Simulation summary

According to HSE06, the (112) surface of Hf3SiO8 (space group I-42m) (ending in O over O and 2 O, from the bulk band edges) has an ionization energy of 8.17 eV. According to r²SCAN, a (100)-oriented Heusler Co2ZrSn surface (space group Fm-3m, cubic) (half a layer of Co termination above ZrSn) has a WF of 3.89 eV. At the HSE06 level, a (100)-oriented BiInO3 surface (space group Pnma, orthorhombic) (2 O termination above BiO, from the bulk band edges) shows an electron affinity χ of 2.88 eV. According to r2SCAN+rVV10, a (100)-oriented C4H6ClCuN10 surface (space group P2/c, monoclinic) (H termination above N, from the bulk band edges) has an electron affinity χ of 4.76 eV.